First-principles data

Q: What does GFN1-xTB (tight binding) give for ordered Hf0.25Ti0.75O2 (space group P2/c, #13) (P2/c ordered phase, 50% dissimilar pairs)?
A: The E − E(C222 ordering) is 6.980 meV atom⁻¹.